Computed values

| crystal | symmetry | functional | result |
|---|---|---|---|
| orthorhombic Pd2PtGe2 | #36 | DFT-r2SCAN | interband ε2 (3 eV) 12; interband ε2 (5 eV) 8.4 |
| trigonal BiGaSe | #156 | r²SCAN+rVV10 | interband ε2 (3 eV) 5.4; interband ε2 (5 eV) 11 |
| LaMgSn | P63/mmc | DFT-r2SCAN | interband ε2 (0.5 eV) 39; interband ε2 (0.75 eV) 25; interband ε2 (1 eV) 23; interband ε2 (1.25 eV) 29; interband ε2 (1.5 eV) 25; interband ε2 (2 eV) 12 |
| BaRhAs2 | Cmcm | DFT-r2SCAN | interband ε2 (0.5 eV) 47; interband ε2 (0.75 eV) 33; interband ε2 (1 eV) 20; interband ε2 (1.25 eV) 17; interband ε2 (1.5 eV) 14; interband ε2 (2 eV) 15 |
| monoclinic Ag4In3Sn2 | #12 | DFT-r2SCAN | interband ε2 (3 eV) 8.1; interband ε2 (5 eV) 2.8 |
| orthorhombic CaPdSn6 | #38 | DFT-r2SCAN | interband ε2 (3 eV) 12; interband ε2 (5 eV) 5.0 |
| cubic HfAuZn2 | #216 | DFT-r2SCAN | interband ε2 (3 eV) 15; interband ε2 (5 eV) 8.8 |
| orthorhombic SrPdIn4 | #63 | DFT-r2SCAN | interband ε2 (0.5 eV) 87; interband ε2 (0.75 eV) 54; interband ε2 (1 eV) 39; interband ε2 (1.25 eV) 39; interband ε2 (1.5 eV) 31; interband ε2 (2 eV) 18 |
| hexagonal CaAg3 | #194 | DFT-r2SCAN | interband ε2 (0.5 eV) 133; interband ε2 (0.75 eV) 52; interband ε2 (1 eV) 24; interband ε2 (1.25 eV) 13; interband ε2 (1.5 eV) 7.5; interband ε2 (2 eV) 3.3 |
| Zr3Cu2Zn | Fd-3m | DFT-r2SCAN | interband ε2 (3 eV) 12; interband ε2 (5 eV) 6.8 |
| orthorhombic ScZrPtGa | #38 | DFT-r2SCAN | interband ε2 (3 eV) 12; interband ε2 (5 eV) 8.9 |
| Zn11In | I41/amd | DFT-r2SCAN | interband ε2 (3 eV) 10; interband ε2 (5 eV) 1.7 |
| Sr2Cu4AgGe3 | P-4m2 | DFT-r2SCAN | interband ε2 (3 eV) 8.1; interband ε2 (5 eV) 6.4 |
| orthorhombic Ho2NiGe6 | #38 | DFT-r2SCAN | interband ε2 (3 eV) 16; interband ε2 (5 eV) 10 |
| cubic Ba4CaB3N6 | #229 | DFT-r2SCAN | interband ε2 (3 eV) 0.21; interband ε2 (5 eV) 1.4 |
| monoclinic Sn3IrS8 | #12 | r²SCAN+rVV10 | interband ε2 (0.5 eV) 12; interband ε2 (0.75 eV) 5.1; interband ε2 (1 eV) 3.1; interband ε2 (1.25 eV) 2.4; interband ε2 (1.5 eV) 1.6; interband ε2 (2 eV) 0.70 |
| cubic NiInGe | #216 | DFT-r2SCAN | interband ε2 (0.5 eV) 28; interband ε2 (0.75 eV) 17; interband ε2 (1 eV) 15; interband ε2 (1.25 eV) 14; interband ε2 (1.5 eV) 13; interband ε2 (2 eV) 19 |
| cubic Sc2NiPt | #225 | DFT-r2SCAN | interband ε2 (0.5 eV) 53; interband ε2 (0.75 eV) 20; interband ε2 (1 eV) 11; interband ε2 (1.25 eV) 6.9; interband ε2 (1.5 eV) 6.6; interband ε2 (2 eV) 6.6 |
| tetragonal Y4RuPd3 | #123 | DFT-r2SCAN | interband ε2 (0.5 eV) 43; interband ε2 (0.75 eV) 34; interband ε2 (1 eV) 32; interband ε2 (1.25 eV) 27; interband ε2 (1.5 eV) 17; interband ε2 (2 eV) 11 |
| cubic Ca2Pt | #225 | DFT-r2SCAN | interband ε2 (0.5 eV) 21; interband ε2 (0.75 eV) 26; interband ε2 (1 eV) 28; interband ε2 (1.25 eV) 28; interband ε2 (1.5 eV) 28; interband ε2 (2 eV) 16 |
| tetragonal Rh4Zn2GaSn | #123 | DFT-r2SCAN | interband ε2 (0.5 eV) 13; interband ε2 (0.75 eV) 15; interband ε2 (1 eV) 20; interband ε2 (1.25 eV) 22; interband ε2 (1.5 eV) 20; interband ε2 (2 eV) 19 |
| orthorhombic YCuIn | #51 | DFT-r2SCAN | interband ε2 (0.5 eV) 69; interband ε2 (0.75 eV) 55; interband ε2 (1 eV) 34; interband ε2 (1.25 eV) 23; interband ε2 (1.5 eV) 24; interband ε2 (2 eV) 18 |
| monoclinic MoPd4Pt | #10 | DFT-r2SCAN | interband ε2 (3 eV) 14; interband ε2 (5 eV) 6.0 |
| monoclinic TiTe3 | #11 | r²SCAN+rVV10 | interband ε2 (0.5 eV) 13; interband ε2 (0.75 eV) 16; interband ε2 (1 eV) 18; interband ε2 (1.25 eV) 19; interband ε2 (1.5 eV) 16; interband ε2 (2 eV) 14 |
| monoclinic Ta2MoS6 | #12 | r²SCAN+rVV10 | interband ε2 (3 eV) 4.9; interband ε2 (5 eV) 9.6 |
| La3MgIr2 | Ibam | DFT-r2SCAN | interband ε2 (3 eV) 11; interband ε2 (5 eV) 9.5 |
| tetragonal Ga2GeSb | #122 | r²SCAN+rVV10 | interband ε2 (3 eV) 5.9; interband ε2 (5 eV) 10 |
| tetragonal Y2MgZrO | #123 | DFT-r2SCAN | interband ε2 (0.5 eV) 21; interband ε2 (0.75 eV) 30; interband ε2 (1 eV) 22; interband ε2 (1.25 eV) 17; interband ε2 (1.5 eV) 19; interband ε2 (2 eV) 16 |
| Ag3Mn4ZrO12 | Im-3 | r²SCAN+U | interband ε2 (3 eV) 6.7; interband ε2 (5 eV) 4.8 |
| MgNi5Ga2 | I4/mmm | DFT-r2SCAN | interband ε2 (3 eV) 7.0; interband ε2 (5 eV) 11 |
| trigonal Ta3V8Al | #156 | DFT-r2SCAN | interband ε2 (3 eV) 22; interband ε2 (5 eV) 12 |
| Co5AuS8 | F-43m | DFT-r2SCAN | interband ε2 (0.5 eV) 23; interband ε2 (0.75 eV) 12; interband ε2 (1 eV) 26; interband ε2 (1.25 eV) 13; interband ε2 (1.5 eV) 12; interband ε2 (2 eV) 15 |